Computed values

Task: estimate the r2SCAN meta-GGA result for AlMg₃Pt₄ (space group I4/mmm, tetragonal).
Answer: C33 206.9 GPa, C44 87.88 GPa, Poisson's ratio (Voigt–Reuss–Hill average) 0.281, longitudinal sound velocity vl (polycrystalline) 4.610 km s⁻¹, polycrystalline transverse sound velocity 2.543 km s⁻¹ and θD from the mean sound velocity 341.2 K

Task: estimate the r2SCAN meta-GGA result for MoW₄Nb₅ (space group P4/mmm, tetragonal).
Answer: C33 385.2 GPa, C44 51.49 GPa, Poisson's ratio (Voigt–Reuss–Hill average) 0.363, longitudinal sound velocity vl (polycrystalline) 5.108 km s⁻¹, polycrystalline transverse sound velocity 2.369 km s⁻¹ and θD from the mean sound velocity 310.1 K

Q: What does DFT (PBEsol) give for AuZrMg (space group P6̄2m, hexagonal)?
A: The C33 is 112.5 GPa, the C44 is 68.14 GPa, the Poisson's ratio (Voigt–Reuss–Hill average) is 0.366, the longitudinal sound velocity vl (polycrystalline) is 4.174 km s⁻¹, the polycrystalline transverse sound velocity is 1.917 km s⁻¹ and the θD from the mean sound velocity is 239.1 K.

Q: What does DFT (PBEsol) give for Al₃CoRu₂ (space group P4/mmm, tetragonal)?
A: The C33 is 340.9 GPa, the C44 is 131.7 GPa, the Poisson's ratio (Voigt–Reuss–Hill average) is 0.269, the longitudinal sound velocity vl (polycrystalline) is 6.930 km s⁻¹, the polycrystalline transverse sound velocity is 3.895 km s⁻¹ and the θD from the mean sound velocity is 554.4 K.

Q: What does N12 give for ZnB₂GeN₄ (space group I4̄2m, tetragonal)?
A: The C33 is 518.9 GPa, the C44 is 218.7 GPa, the Poisson's ratio (Voigt–Reuss–Hill average) is 0.221, the longitudinal sound velocity vl (polycrystalline) is 9.592 km s⁻¹, the polycrystalline transverse sound velocity is 5.739 km s⁻¹ and the θD from the mean sound velocity is 940.2 K.

Task: estimate the r2SCAN meta-GGA result for Ga₂Hf₆C (space group P4/mmm, tetragonal).
Answer: C33 197.7 GPa, C44 75.45 GPa, Poisson's ratio (Voigt–Reuss–Hill average) 0.274, longitudinal sound velocity vl (polycrystalline) 4.362 km s⁻¹, polycrystalline transverse sound velocity 2.433 km s⁻¹ and θD from the mean sound velocity 305.0 K

Task: estimate the HSE06+D3 result for SiBr₃ (space group R3̄, rhombohedral).
Answer: C33 11.31 GPa, C44 1.36 GPa and Poisson's ratio (Voigt–Reuss–Hill average) 0.264

Q: What does DFT (PBEsol) give for Ti4GaC2O (space group P-6m2)?
A: The C33 is 355.1 GPa, the C44 is 124.0 GPa, the Poisson's ratio (Voigt–Reuss–Hill average) is 0.207, the longitudinal sound velocity vl (polycrystalline) is 8.236 km s⁻¹, the polycrystalline transverse sound velocity is 5.007 km s⁻¹ and the θD from the mean sound velocity is 729.4 K.

Task: estimate the DFT (PBEsol) result for Ga₃Zn₄AgY₂ (space group P4̄m2, tetragonal).
Answer: C33 143.9 GPa, C44 47.14 GPa, Poisson's ratio (Voigt–Reuss–Hill average) 0.293, longitudinal sound velocity vl (polycrystalline) 4.588 km s⁻¹, polycrystalline transverse sound velocity 2.481 km s⁻¹ and θD from the mean sound velocity 315.6 K

Task: estimate the HSE06 hybrid DFT result for Ta₃TiC₂Pb₂ (space group P3m1, trigonal).
Answer: C33 256.7 GPa, C44 83.46 GPa, Poisson's ratio (Voigt–Reuss–Hill average) 0.269, longitudinal sound velocity vl (polycrystalline) 4.528 km s⁻¹, polycrystalline transverse sound velocity 2.544 km s⁻¹ and θD from the mean sound velocity 334.4 K

Task: estimate the r2SCAN meta-GGA result for CsSnSbBr6 (space group P312).
Answer: C33 9.43 GPa, C44 4.88 GPa, Poisson's ratio (Voigt–Reuss–Hill average) 0.405, longitudinal sound velocity vl (polycrystalline) 1.932 km s⁻¹, polycrystalline transverse sound velocity 0.773 km s⁻¹ and θD from the mean sound velocity 74.06 K

Task: estimate the r2SCAN meta-GGA result for HgMg3S3Te (space group P3m1).
Answer: C33 82.46 GPa, C44 13.79 GPa, Poisson's ratio (Voigt–Reuss–Hill average) 0.355, longitudinal sound velocity vl (polycrystalline) 4.324 km s⁻¹, polycrystalline transverse sound velocity 2.052 km s⁻¹ and θD from the mean sound velocity 232.0 K

Task: estimate the DFT (PBEsol) result for SnInNaF₆ (space group P312, trigonal).
Answer: C33 21.25 GPa, C44 9.58 GPa, Poisson's ratio (Voigt–Reuss–Hill average) 0.344, longitudinal sound velocity vl (polycrystalline) 2.977 km s⁻¹, polycrystalline transverse sound velocity 1.451 km s⁻¹ and θD from the mean sound velocity 185.7 K

Task: estimate the r2SCAN meta-GGA result for SnCu₄Sb (space group P4mm, tetragonal).
Answer: C33 189.1 GPa, C44 40.06 GPa, Poisson's ratio (Voigt–Reuss–Hill average) 0.315, longitudinal sound velocity vl (polycrystalline) 4.316 km s⁻¹, polycrystalline transverse sound velocity 2.245 km s⁻¹ and θD from the mean sound velocity 297.4 K

Q: What does DFT (PBEsol) give for Ti₂Ca₂O₅ (space group P4/mmm, tetragonal) (with the lattice vectors of Sr₂Ti₂O₅)?
A: The C33 is 130.8 GPa, the C44 is 40.04 GPa, the Poisson's ratio (Voigt–Reuss–Hill average) is 0.298, the longitudinal sound velocity vl (polycrystalline) is 6.992 km s⁻¹, the polycrystalline transverse sound velocity is 3.753 km s⁻¹ and the θD from the mean sound velocity is 533.7 K.

Q: What does DFT (PBEsol) give for AlW₆Nb (space group R3̄m, rhombohedral)?
A: The C33 is 451.0 GPa, the C44 is 96.71 GPa, the Poisson's ratio (Voigt–Reuss–Hill average) is 0.325, the longitudinal sound velocity vl (polycrystalline) is 5.077 km s⁻¹, the polycrystalline transverse sound velocity is 2.587 km s⁻¹ and the θD from the mean sound velocity is 344.4 K.

Task: estimate the DFT (PBEsol) result for Sc₅SeP₄ (space group R3̄m, rhombohedral).
Answer: C33 164.8 GPa, C44 82.03 GPa, Poisson's ratio (Voigt–Reuss–Hill average) 0.228, longitudinal sound velocity vl (polycrystalline) 7.007 km s⁻¹, polycrystalline transverse sound velocity 4.159 km s⁻¹ and θD from the mean sound velocity 519.2 K

Q: What does r2SCAN meta-GGA give for Al₄Co₃Ag (space group P4/mmm, tetragonal)?
A: The C33 is 167.8 GPa, the C44 is 97.24 GPa, the Poisson's ratio (Voigt–Reuss–Hill average) is 0.286, the longitudinal sound velocity vl (polycrystalline) is 6.352 km s⁻¹, the polycrystalline transverse sound velocity is 3.475 km s⁻¹ and the θD from the mean sound velocity is 497.5 K.

Q: What does DFT (PBEsol) give for AuPt₄Mn₅ (space group P4/mmm, tetragonal) (remark: not the ground state)?
A: The C33 is 223.5 GPa, the C44 is 102.8 GPa, the highest spin moment of any atom is 3.806 μ_B, the Poisson's ratio (Voigt–Reuss–Hill average) is 0.333, the longitudinal sound velocity vl (polycrystalline) is 4.266 km s⁻¹ and the polycrystalline transverse sound velocity is 2.135 km s⁻¹.

Q: What does HSE06 hybrid DFT give for Cd₂RuZr₆ (space group P6̄2m, hexagonal)?
A: The C33 is 154.7 GPa, the C44 is 34.29 GPa, the Poisson's ratio (Voigt–Reuss–Hill average) is 0.335, the longitudinal sound velocity vl (polycrystalline) is 4.424 km s⁻¹, the polycrystalline transverse sound velocity is 2.204 km s⁻¹ and the θD from the mean sound velocity is 263.9 K.

Task: estimate the r2SCAN meta-GGA result for AuNiZrSi₂ (space group I4̄m2, tetragonal).
Answer: C33 276.9 GPa, C44 68.66 GPa, Poisson's ratio (Voigt–Reuss–Hill average) 0.329, longitudinal sound velocity vl (polycrystalline) 5.394 km s⁻¹, polycrystalline transverse sound velocity 2.722 km s⁻¹ and θD from the mean sound velocity 366.2 K

Task: estimate the r2SCAN meta-GGA result for WK₄O₅ (space group I4, tetragonal).
Answer: C33 44.07 GPa, C44 21.32 GPa, Poisson's ratio (Voigt–Reuss–Hill average) 0.302, longitudinal sound velocity vl (polycrystalline) 3.518 km s⁻¹, polycrystalline transverse sound velocity 1.873 km s⁻¹ and θD from the mean sound velocity 239.8 K

Task: estimate the DFT (PBEsol) result for WLuN₃ (space group R3c, rhombohedral).
Answer: C33 212.5 GPa, C44 34.65 GPa, Poisson's ratio (Voigt–Reuss–Hill average) 0.385, longitudinal sound velocity vl (polycrystalline) 4.814 km s⁻¹, polycrystalline transverse sound velocity 2.083 km s⁻¹ and θD from the mean sound velocity 307.2 K

Q: What does DFT (PBEsol) give for CdMgC₂O₆ (space group R3̄, rhombohedral) (with the lattice vectors of MgFeC₂O₆)?
A: The C33 is 168.2 GPa, the C44 is 58.98 GPa, the Poisson's ratio (Voigt–Reuss–Hill average) is 0.343, the longitudinal sound velocity vl (polycrystalline) is 7.386 km s⁻¹, the polycrystalline transverse sound velocity is 3.612 km s⁻¹ and the θD from the mean sound velocity is 573.2 K.

Q: What does HSE06 hybrid DFT give for GaMoTi₄ (space group P4/mcc, tetragonal)?
A: The C33 is 244.0 GPa, the C44 is 52.17 GPa, the Poisson's ratio (Voigt–Reuss–Hill average) is 0.364, the longitudinal sound velocity vl (polycrystalline) is 5.699 km s⁻¹, the polycrystalline transverse sound velocity is 2.631 km s⁻¹ and the θD from the mean sound velocity is 344.6 K.

Q: What does DFT (PBEsol) give for AgLuOSe (space group P4/nmm, tetragonal)?
A: The C33 is 117.9 GPa, the C44 is 26.23 GPa, the Poisson's ratio (Voigt–Reuss–Hill average) is 0.315, the longitudinal sound velocity vl (polycrystalline) is 3.930 km s⁻¹, the polycrystalline transverse sound velocity is 2.045 km s⁻¹ and the θD from the mean sound velocity is 264.2 K.

Task: estimate the r2SCAN meta-GGA result for Ga₂PAs (space group R3̄m, rhombohedral).
Answer: C33 179.7 GPa, C44 44.81 GPa, Poisson's ratio (Voigt–Reuss–Hill average) 0.221, theoretical Vickers hardness (Hv, empirical model) 7.635 GPa, longitudinal sound velocity vl (polycrystalline) 5.482 km s⁻¹ and polycrystalline transverse sound velocity 3.282 km s⁻¹

Task: estimate the r2SCAN meta-GGA result for PtCoGeSi₃ (space group R3m, rhombohedral).
Answer: C33 199.1 GPa, C44 47.08 GPa, Poisson's ratio (Voigt–Reuss–Hill average) 0.372, longitudinal sound velocity vl (polycrystalline) 5.364 km s⁻¹, polycrystalline transverse sound velocity 2.425 km s⁻¹ and θD from the mean sound velocity 332.6 K

Task: estimate the HSE06 hybrid DFT result for TiFr₂H₆ (space group P3̄m1, trigonal) (with the lattice vectors of Fr₂HfH₆).
Answer: C33 10.15 GPa, C44 4.24 GPa, Poisson's ratio (Voigt–Reuss–Hill average) 0.250, longitudinal sound velocity vl (polycrystalline) 1.831 km s⁻¹, polycrystalline transverse sound velocity 1.057 km s⁻¹ and θD from the mean sound velocity 126.0 K

Q: What does HSE06 hybrid DFT give for CoHfGe₂ (space group P4/nmm, tetragonal)?
A: The C33 is 212.9 GPa, the C44 is 108.3 GPa, the Poisson's ratio (Voigt–Reuss–Hill average) is 0.236, the longitudinal sound velocity vl (polycrystalline) is 5.145 km s⁻¹, the polycrystalline transverse sound velocity is 3.025 km s⁻¹ and the θD from the mean sound velocity is 399.6 K.

Task: estimate the rVV10 result for BiSnPd (space group R3̄m, rhombohedral).
Answer: C33 75.81 GPa, C44 13.55 GPa, Poisson's ratio (Voigt–Reuss–Hill average) 0.451, longitudinal sound velocity vl (polycrystalline) 2.962 km s⁻¹, polycrystalline transverse sound velocity 0.886 km s⁻¹ and θD from the mean sound velocity 101.5 K

Task: estimate the DFT (PBEsol) result for PtAgRbF₆ (space group P312, trigonal).
Answer: C33 20.36 GPa, C44 10.65 GPa, Poisson's ratio (Voigt–Reuss–Hill average) 0.356, longitudinal sound velocity vl (polycrystalline) 2.643 km s⁻¹, polycrystalline transverse sound velocity 1.250 km s⁻¹ and θD from the mean sound velocity 156.8 K